Computed values

amorphous HfO2 surface with an OH density of 6.7 nm⁻², reaction O-[C5H13O2Si]* + Hf(OtBu)4 → O-Hf(OtBu)3* + [C5H13O2Si]OtBu* (Hf(OtBu)4 = tetrakis(tert-butoxo)hafnium) at a full inhibitor layer of trimethoxy(propyl)silane (bound by Si(nPr)(OMe)3 + H* → SiC5H13O2* + CH4O; 2.5 per nm²), lateral cell area: 1.19 nm² by ωB97M-V//r2SCAN+rVV10 (remark: not checked against measurements; a higher saddle may lie on the way; an unconfirmed saddle; one patch of a glass that a learned potential made) => transition-state energy referenced to the reactants at infinite separation 1.72 eV
bare W(110), reaction Ru(tmm)(CO)3 → Ru(tmm)(CO)2* + CO* (Ru(tmm)(CO)3 = tricarbonyl(trimethylenemethane)ruthenium) at a full inhibitor layer of pyridine (bound by pyridine → C5H4N* + ½ H2; 4.7 per nm²), 1.48 nm² cell by optB88-vdW//r2SCAN+rVV10 (remark: not checked against measurements; a higher saddle may lie on the way; an unconfirmed saddle; the inhibitors move aside, over an unknown barrier) => transition-state energy referenced to the reactants at infinite separation 2.09 eV, transition-state energy relative to the adsorbed state 2.69 eV, increase in TS energy caused by the inhibitor, relative to the uninhibited surface, each at its best site 6.64 eV
Si27C18O45H54 supercell representing low-k OSG (SiCOH) with 2 terminal methyls per 3 Si, reaction Si-CH3 + NH3 → Si-NH2 + CH4 of one molecule with one Si-CH3 bond, for one representative 1.84 Å Si–C bond, attacked Si coordinated by 3 O and 1 C, leaving C by 3 H and 1 Si, at 109°, 110° and 113° to the breaking bond by r2SCAN on r2SCAN+rVV10 geometries (remark: barely checked against measurements; the glass is a bond-switching model; probably about 0.2 eV too low, to judge by coupled cluster on molecules) => relative TS energy ΔE_TS (w.r.t. the gas-phase reactant and guest-free glass) 2.46 eV, activation energy relative to the molecule's lowest-energy state next to the bond 2.56 eV
amorphous Al2O3 surface with an OH density of 7.2 nm⁻², reaction O-H* + AlMe3 → O-AlMe2* + CH4 (AlMe3 = trimethylaluminium) at a full inhibitor layer of acetic acid (bound by AcOH + OH* → C2H3O2* + H2O; 5.4 per nm²), lateral cell area: 1.11 nm² by optB88-vdW//r2SCAN+rVV10 (remark: not checked against measurements; from a constrained structure, not a true saddle; one patch of a glass that a learned potential made; the reference layer relaxed to a lower form; the slab has a lower form) => transition-state energy referenced to the reactants at infinite separation -0.02 eV, transition-state energy relative to the adsorbed state 1.28 eV, increase in TS energy caused by the inhibitor, relative to the uninhibited surface, each at its best site 1.46 eV
amorphous SiO2 surface with an OH density of 4.1 nm⁻², reaction [C11H19O2]* + RuO4 → [C11H19O2]O2RuO2* at a full inhibitor layer of 2,2,6,6-tetramethyl-3,5-heptanedione (enol) (bound by Hthd + OH* → C11H19O2* + H2O; 1.4 per nm²), less one molecule per cell,, lateral cell area: 1.45 nm² by optB88-vdW//r2SCAN+rVV10 (remark: not checked against measurements; an unconfirmed saddle; one patch of a glass that a learned potential made; the slab has a lower form) => transition-state energy referenced to the reactants at infinite separation -0.21 eV, transition-state energy relative to the adsorbed state 0.43 eV
a-MoO3 surface (4.1 OH nm⁻²) representing the native oxide of molybdenum, reaction Hf(NMe2)4 → Hf(NMe2)3* + NMe2* (Hf(NMe2)4 = tetrakis(dimethylamido)hafnium) at a full inhibitor layer of ethanol (bound by EtOH + OH* → C2H5O* + H2O; 3.4 per nm²), less one molecule per cell,, lateral cell area: 1.46 nm² by r2SCAN+rVV10 (remark: not checked against measurements; from a constrained structure, not a true saddle; one patch of a glass that a learned potential made) => transition-state energy referenced to the reactants at infinite separation -1.68 eV, increase in TS energy caused by the inhibitor, relative to the uninhibited surface, each at its best site -0.43 eV
bare Ru(0001), reaction Ru(tmm)(CO)3 → C7H5O3Ru* + H* (by C-H scission; Ru(tmm)(CO)3 = tricarbonyl(trimethylenemethane)ruthenium) at a full inhibitor layer of butanal (bound by butanal → C4H7O* + ½ H2; 3.8 per nm²), 1.57 nm² cell by rev-vdW-DF2//r2SCAN+rVV10 (remark: not checked against measurements; the inhibitors move aside, over an unknown barrier) => transition-state energy referenced to the reactants at infinite separation 0.67 eV, transition-state energy relative to the adsorbed state 1.19 eV, increase in TS energy caused by the inhibitor, relative to the uninhibited surface, each at its best site 3.71 eV, final-state energy with products adsorbed, relative to reactants at infinite separation 0.04 eV
amorphous Si3N4 film surface with NH2 and NH site densities of 4.3 and 4.3 nm⁻², respectively, reaction [C2H3O2]* + Ru(EtCp)(dmpd) → dmpd* + [C2H3O2]Ru(EtCp) (Ru(EtCp)(dmpd) = (2,4-dimethylpentadienyl)(ethylcyclopentadienyl)ruthenium) at a full inhibitor layer of acetic acid (bound by AcOH + NH2* → C2H3O2* + NH3; 4.3 per nm²), lateral cell area: 1.16 nm² by r2SCAN+rVV10 (remark: not checked against measurements; from a constrained structure, not a true saddle; its edge-sharing tetrahedra may be unusually reactive; one patch of a glass that a learned potential made; the slab has a lower form) => transition-state energy referenced to the reactants at infinite separation 4.70 eV, transition-state energy relative to the adsorbed state 5.65 eV